Computed values

Calculations on a Si monovacancy paired with a Cl-for-C substitution (V_Si–Cl_C) in 4H-carborundum [P63mc, #186] (4H polytype, charge 0, spin 1/2, on the hexagonal site of C and the quasi-cubic site of Si, about C1 symmetry, nucleus: C with 3 Si at 1.83 to 1.84 Å, with the most spin) with PBEsol on HSE06 geometries yield a ¹³C Fermi contact term a of 59.0 MHz, a b(¹³C) (where A∥ = a + 2b) of 41.1 MHz and a local spin population from Voronoi analysis of 0.469 electrons.